Compound & Symmetry & Functional & Ratio of bulk to shear moduli (K/G) & Longitudinal speed of sound [km/s] & Shear-wave speed c$_s$ [km/s] & Average sound velocity [km/s] & Debye characteristic temperature [K] & Lower limit of lattice thermal conductivity [W m⁻¹ K⁻¹] \\
\hline
Ga2TeSeS & Cc & r²SCAN+rVV10 & 1.55 & 3.57 & 2.10 & 2.33 & 233 & 0.49 \\